DFT results

Task: estimate the r2SCAN result for Hf$_7$TaC$_5$ (Cm, no. 8) (remark: doubtful: it includes the strain energy of another functional's geometry).
Answer: energy of formation -0.9 eV per atom

Q: What does r2SCAN give for a neutral silicon monovacancy (VSi) in FeB-type lanthanum monosilicide (Pnma, no. 62) (supercell size: 32 atoms)?
A: The density of states within about 0.4 eV of the Fermi level is 0.824 states/eV per atom.

Q: What does PET-MAD-S 1.6 (machine-learned potential) give for hexagonal tungsten carbide?
A: The energy of formation is -0.2 eV per atom.
When it is measured, the formation enthalpy is -38 kJ/mol (298 K).

Task: estimate the SevenNet-0 (machine-learned potential) result for Ag2In2SeS3 (C2).
Answer: transverse speed of sound in a polycrystal 1.529 km/s and elastic Debye temperature 173.1 K